First-principles data

Task: estimate the PBE result for PdLaKO₃ (C2/m, monoclinic).
Answer: formation energy -2.0 eV/atom

Q: What does r2SCAN+U+rVV10 give for Fe₂OBr₄ (P1̄, triclinic)?
A: The formation energy is -0.8 eV/atom.

When Nb2N (β, hexagonal, L'3 type, P63/mmc) is measured, the formation enthalpy is -61.1 kcal/mol (298 K).
Task: estimate the r2SCAN result for Nb₂N (I4₁/amd, tetragonal).
Answer: formation energy -1.0 eV/atom

Task: estimate the PBE result for AgCs₅S₂ (Imm2, orthorhombic).
Answer: formation energy -0.7 eV/atom

Q: What does r2SCAN+rVV10 give for CaSrNCl (Imma, orthorhombic)?
A: The formation energy is -1.7 eV/atom.

Q: What does r2SCAN give for FeCaLiF₆ (P1, triclinic)?
A: The formation energy is -3.2 eV/atom.

Task: estimate the r2SCAN+rVV10 result for GdCBr (C2/m, monoclinic).
Answer: formation energy -1.3 eV/atom

Task: estimate the r2SCAN result for MnFe3B (Cmcm).
Answer: formation energy -0.1 eV/atom

Q: What does r2SCAN+rVV10 give for RbCdZnSb2 (Cmme)?
A: The formation energy is -0.3 eV/atom.

Q: What does r2SCAN+rVV10 give for Cs2CuFeBr6 (I4/mmm)?
A: The formation energy is -1.2 eV/atom.

Task: estimate the r2SCAN+rVV10 result for PtGeBr₆ (R3̄, rhombohedral).
Answer: formation energy -0.4 eV/atom

Q: What does r2SCAN give for Fe₂GdGe₂ (I4/mmm, tetragonal)?
A: The formation energy is -0.4 eV/atom.

Q: What does r2SCAN give for Mn₂CdCaO₆ (Pmn2₁, orthorhombic)?
A: The formation energy is -2.2 eV/atom.

Task: estimate the PBEsol result for ilmenite-type TiSnO3 (R-3).
Answer: formation energy -2.4 eV/atom

Task: estimate the r2SCAN result for FeNaO₃ (Pm3̄m, cubic).
Answer: formation energy -1.3 eV/atom

In experiments on Bi2S3 (Pnma), the formation enthalpy is -34.2 kcal/mol, or -0.297 eV/atom (bismuthinite).
Q: What does r2SCAN+rVV10 give for Bi₂S₃ (Pnma, orthorhombic)?
A: The formation energy is -0.4 eV/atom.

Task: estimate the r2SCAN+rVV10 result for Gd₄Te₇ (P4̄m2, tetragonal).
Answer: formation energy -1.5 eV/atom

Q: What does r2SCAN give for Fe₂NaO₄ (P1̄, triclinic)?
A: The formation energy is -1.6 eV/atom.

Q: What does r2SCAN+U give for Al3BO6 (P-1)?
A: The formation energy is -3.1 eV/atom.

Task: estimate the r2SCAN+rVV10 result for NiSe₆I₂ (P1̄, triclinic).
Answer: formation energy -0.1 eV/atom

Task: estimate the HSEsol result for HgNaSb (P6₃/mmc, hexagonal).
Answer: formation energy -0.3 eV/atom

Task: estimate the r2SCANh result for LaTlOS₂ (P4/nmm, tetragonal).
Answer: formation energy -1.9 eV/atom

Q: What does r2SCAN give for UMoB4 (Cmmm)?
A: The formation energy is -0.6 eV/atom.

Task: estimate the PBE result for Ba₂AsBr (R3̄m, rhombohedral).
Answer: formation energy -1.6 eV/atom

Task: estimate the r2SCAN+rVV10 result for KCaScS3 (P21/m).
Answer: formation energy -2.2 eV/atom

Q: What does r2SCAN give for MgS₂O₇ (P2₁/c, monoclinic)?
A: The formation energy is -1.8 eV/atom.

Q: What does r2SCAN+U give for Cr₂Al₃Co₃O₁₂ (R3, rhombohedral)?
A: The formation energy is -2.3 eV/atom.

Task: estimate the r2SCAN result for Bi₃B₂F₁₅ (P4̄2m, tetragonal).
Answer: formation energy -2.7 eV/atom

Task: estimate the r2SCAN result for MnFrF₃ (P6₃/mmc, hexagonal).
Answer: formation energy -2.9 eV/atom

Q: What does r2SCAN+U give for CrLi₂Cl₄ (Cmce, orthorhombic)?
A: The formation energy is -1.7 eV/atom.

Task: estimate the r2SCAN+D4 result for AlSO2Cl3 (P-1).
Answer: formation energy -1.6 eV/atom

Task: estimate the r2SCAN+rVV10 result for double perovskite OsYBa₂O₆.
Answer: formation energy -2.8 eV/atom